First-principles data

According to CCSD(T)//PBE0-D3(BJ), the gas-phase reaction Sn(NH2)(NMe2)3 → Sn(NH2)(NMe2)2 + NMe2 (remark: not checked against measurements) has a bond dissociation enthalpy at 298 K of 246.9 kJ/mol.
At the binary-encounter-Bethe (BEB) theory on Hartree-Fock orbitals with an ωB97M-V threshold level, gaseous ZrCl4(PH3) (name: tetrachloro(phosphine)zirconium) (remark: not checked against measurements; Hartree-Fock's electronic state may differ from DFT's) shows a total electron-impact ionization cross section at 100 eV of 19.1 Å², a total electron-impact ionization cross section at 200 eV of 14.8 Å², a total electron-impact ionization cross section at 500 eV of 8.52 Å² and a total electron-impact ionization cross section at 1000 eV of 5.12 Å².
At the r2SCAN+rVV10 level, Si substituting for P in ordered InAs0.25P0.75 in P-43m (ordered alloy) shows a Bader charge of the Si atom (defect charge 0) of -0.41 e and a Bader charge of the Si atom (defect charge -1) of -0.45 e.
At the HSE06 level, near-interfacial V_O defect with one S atom added, a-SiO2 on a-InGaZnO4, model #2 (in the amorphous SiO2, 0.4 Å away from interface 1) (remark: one site in one model) shows a net spin moment (charge state +2) of 0.00 μB, a length of the S atom's shortest bond, to O (charge state +2) of 1.642 Å and an intrinsic atomic orbital (IAO) charge of the S atom (charge state +2) of 0.21 e.
At the r2SCAN-D4//ωB97X-D3(BJ) level, the gas-phase dissociative ionization e⁻ + Al(iBu)2 → Al(iBu) + iBu⁺ (rearranged) + 2 e⁻ (remark: not checked against measurements) shows a thermochemical threshold energy at 0 K of 8.36 eV.
According to r2SCAN molecular dynamics, the O primary knock-on atom (PKA) in MgO in Fm-3m (PKA coordinated by 6 Mg, 184-atom supercell, 0 K, recoil direction [-0.38 0.53 1], 33° from the direction to a bonded neighbor, impact parameter 1.1 Å with the Mg atom 1.8 Å ahead) has a greatest kinetic energy of any other atom (after a recoil of 35.7 eV) of 9.5 eV.
According to PBEsol, O segregant at the Ta-terminated Rh(111)/WC-type TaN(0001) coincidence interface (areal solute density 1/1.00 nm⁻², commensurate 16:13 surface cells, θ = 13.9°, ε(TaN) = 1.5%, 1.5%) (remark: the same calculation in r2SCAN missed its lab check; an idealized interface, with no sites tried inside the TaN; the conductor would break within itself first) has a Rice-Wang change in the work of separation per solute atom (negative if embrittling) (solute on the TaN fracture surface) of -3.23 eV.
At the B2GP-PLYP-D3(BJ)//ωB97X-D3(BJ) level, the gas-phase dissociation BMe2(NHMe) → BMe2 + NHMe (remark: not checked against measurements) shows a bond dissociation energy at 0 K of 5.52 eV.
At the rev-vdW-DF2 level, CH2 adsorbed on the (111) facet of CoSi2 with Si as the terminating layer shows a net Bader charge on the adsorbate of -0.87 e, a work function change on adsorption (one adsorbate per 1.12 nm²) of -0.15 eV and a highest harmonic wavenumber of the adsorbate of 3051 cm-1.
At the RPBE ΔSCF on r2SCAN+rVV10 geometries level, a surface Co atom (bonded to 9 Co, and to O of the adsorbate; 0.2 Å above the adsorbate-free surface's top heavy atom) beside intact adsorbed EtOH on pristine Co(0001) (coverage = 1.19/nm2) (remark: about the mean of a spin-split line) shows a core-level Co 2p3/2 binding-energy shift (relative to the substrate's own line) of -0.15 eV.
According to ωB97M-V//ωB97X-D3(BJ), the GaHF + Cl channel of gas-phase GaHFCl dissociation (remark: not checked against measurements) has a bond dissociation energy at 0 K of 4.33 eV.
At the r2SCAN+rVV10 level, a top Ti atom (originally bonded to 5 O) carrying 2 hfac (the surface has 2 H on its O atoms) on bare rutile TiO2(110) (1.15 nm² cell) (remark: a state may be metastable; sensitive to the slab's thickness) shows a Bader charge of the Ti atom of 2.38 e, a total Bader charge of the ligands of -1.43 e, an outward displacement of the Ti atom of 0.91 Å, a length of the Ti atom's shortest bond to the surface of 1.93 Å and a number of the Ti atom's remaining bonds to the surface of 4.
At the HSE06-D3(BJ)//r2SCAN+rVV10 level, the ligand transfer F* + AlCl(CH3)2 → Cl* + AlF(CH3)2, which hands Cl to a top Hf atom (originally bonded to 5 F and 3 O) on fluorinated m-HfO2(-111) with 18.3 F/nm² (lateral cell area of 1.31 nm²) (remark: r2SCAN+rVV10 missed its lab check on barriers; a lower path may exist; the starting site has a lower form; the surface is metastable, as it has a lower form) shows an activation barrier (from the adsorbed state) of 0.86 eV, a transition-state energy (relative to the separated reactants) of -0.72 eV and a reverse barrier (from the adsorbed products) of 0.36 eV.
At the transition-state theory on r2SCAN+rVV10 level, the reaction GeH4(g) → GeH3* + H* (dissociative adsorption) at the two atoms of one dimer (bare Ge and bare Ge) on H-terminated Si(001)-(2×1) except at the reaction site (2.36 nm² slab cell) (remark: this method missed its lab check on barriers) shows a log10 of the rate constant of crossing the barrier in s⁻¹ (from the adsorbed state, 800 °C) of 9.7.
At the r2SCAN+rVV10//rev-vdW-DF2 level, the dissociation of adsorbed SiH4 into adsorbed SiH3 and H on F-precovered Mo(110) (7.1 F atoms per nm²) (simulation cell of 1.12 nm² in the surface plane) (remark: not checked against measurements; the layer rearranges into a higher form than its reference, and a lower one may exist; an adsorbed state may be short-lived; it may split as it lands) shows a reaction energy (each species adsorbed separately) of -0.18 eV.
At the r2SCAN+rVV10//rev-vdW-DF2 level, CNH(ads) → NH(ads) + C(ads) on Si-terminated TaSi2(10-12) (remark: not checked against measurements; the surface itself rearranges) shows a reaction energy (each species adsorbed separately) of -0.52 eV.
At the rev-vdW-DF2 level, a single N-for-Cl substitution in a free-standing monolayer of beta-ZrNCl (remark: such values missed their lab check) shows a transition level above valence band (0/-2) of 1.42 eV, a transition level below conduction band (0/-2) of 0.49 eV and a transition level relative to the vacuum level (0/-2) of -5.46 eV.
According to r2SCAN+rVV10, In_1 on clean TiN(100) (remark: the program warned about an electronic state) has a distance to the nearest N atom (at its lowest site) of 2.29 Å, a height above the clean surface's outermost atom (at its lowest site) of 2.23 Å, a Bader charge (at its lowest site) of -0.01 e and a magnitude of its Hirshfeld spin moment (at its lowest site) of 0.00 μB.
At the r2SCAN level, amorphous Ta50Si20N30 (nonmagnetic calculation) (remark: not checked against measurements; a learned potential made the glass; rough, from one cell) shows a bulk modulus of 220 GPa.
At the PBEsol level, GdScO3 with the perovskite structure (space group Pnma, zero stress, pseudocubic axes with a ≤ b ≤ c) (remark: the same calculation in PBEsol on the r2SCAN+rVV10 structure missed its lab check) shows an optical permittivity along a of 4.93, an optical permittivity along b of 4.93 and an optical permittivity along c of 4.66.
At the r2SCAN+rVV10//rev-vdW-DF2 level, PF3 adsorbed on δ-Ni2Si(100) (b < a < c setting) with Ni termination (remark: the same calculation in rev-vdW-DF2 missed its lab check on binding energies) shows a harmonic free energy of adsorption at 10 Pa (200 °C) of -0.71 eV, a harmonic free energy of adsorption at 10 Pa (300 °C) of -0.47 eV and a harmonic free energy of adsorption at 10 Pa (400 °C) of -0.22 eV.
At the scalar-relativistic ωB97M-V level, a pair of neutral He and Cl atoms in vacuum (lowest potential curve found, separated-atom asymptote set to zero) (remark: not checked against measurements) shows an interaction energy (0.05 Å apart) of 7009.2 eV, an interaction energy (0.07 Å apart) of 4488.5 eV, an interaction energy (0.1 Å apart) of 2683.2 eV, an interaction energy (0.125 Å apart) of 1893.0 eV, an interaction energy (0.15 Å apart) of 1403.0 eV and an interaction energy (0.2 Å apart) of 858.4 eV.
At the r2SCAN+rVV10//rev-vdW-DF2 level, adsorbed HCOO on the (10-15) surface of ruthenium (simulation cell of 1.35 nm² in the surface plane) shows a mean formation energy per adsorbate (8.9 per nm², against H2O(g), CH4(g) and H2(g)) of 0.99 eV.
According to ωB97M-V//ωB97X-D3(BJ), the gas-phase reaction Si(CH3)3(N(CH3)2) + SiH(OSiH3)3 → SiH(CH3)3 + Si(OSiH3)3(N(CH3)2) (second reactant: a molecular model of a hydride; surface modeled: silica) (remark: not checked against measurements) has an activation enthalpy at 298 K (from separated reactants, singlet path) of 93.9 kJ/mol.